First-principles data

Compound & Space group & Case & Method & Remark & Equilibrium E_a for Nb-vacancy-assisted diffusion from the ground-state site, Nb-rich [eV] & Activation energy for Nb-vacancy-mediated diffusion at equilibrium under N-rich conditions, referenced to the most stable site [eV] \\
\hline
NbN & P6̄m2 & Cd impurity, rich limits set by the pure elements or spontaneous vacancies, ignoring other compounds & r²SCAN & this method missed its lab check; a structure wasn't relaxed in its final electronic state & 6.18 & 3.52 \\
Nb₄N₃ & I4/mmm & Zr impurity, rich limits set by the pure elements or spontaneous vacancies, ignoring other compounds & optB86b-vdW on r2SCAN geometries & the same calculation in r2SCAN missed its lab check & 5.85 & 3.84 \\